First-principles data

1. amorphous ternary oxide containing indium and zinc in a mole ratio of 1 to 5, pristine: LAK ΔSCF on r2SCAN geometries (remark: such values missed their lab check; a learned potential made the glass) change in the average core-level binding-energy difference O 1s minus In 3d from crystalline In2O3, average of 6 quenched samples -0.05 eV, shift of the mean BE(O 1s) − BE(In 3d) versus crystalline In2O3, minimum over 6 quenched samples -0.13 eV, shift of the mean BE(O 1s) − BE(In 3d) versus crystalline In2O3, maximum over 6 quenched samples 0.04 eV, 1σ dispersion over 6 quenched configurations of the change in the site-averaged BE difference, O 1s minus In 3d 0.07 eV, change in the average core-level binding-energy difference O 1s minus Zn 2p from crystalline ZnO, average of 6 quenched samples -0.44 eV, shift of the mean BE(O 1s) − BE(Zn 2p) versus crystalline ZnO, minimum over 6 quenched samples -0.57 eV
2. amorphous ternary oxide containing indium and zinc in a mole ratio of 5 to 1, pristine, quenched model 3: HSE06 ΔSCF on r2SCAN geometries (remark: such values missed their lab check; a learned potential made the glass) mean O 1s − In 3d core-level binding energy difference minus that of crystalline In2O3 -0.15 eV, mean O 1s − Zn 2p core-level binding energy difference minus that of crystalline ZnO -0.52 eV
3. amorphous ternary oxide containing indium and gallium in a mole ratio of 1 to 2, pristine, quenched model 4: HSE06 ΔSCF on r2SCAN geometries (remark: such values missed their lab check; a learned potential made the glass) mean O 1s − In 3d core-level binding energy difference minus that of crystalline In2O3 0.12 eV, offset of the mean oxygen 1s minus gallium 2p binding-energy difference from the crystalline beta-Ga2O3 value -0.29 eV
4. amorphous ternary oxide containing indium and gallium in a mole ratio of 3 to 1, pristine: LAK ΔSCF on r2SCAN geometries (remark: such values missed their lab check; a learned potential made the glass) shift of the mean BE(O 1s) − BE(In 3d) versus crystalline In2O3, maximum over 8 quenched samples 0.01 eV, 1σ dispersion over 8 quenched configurations of the change in the site-averaged BE difference, O 1s minus In 3d 0.03 eV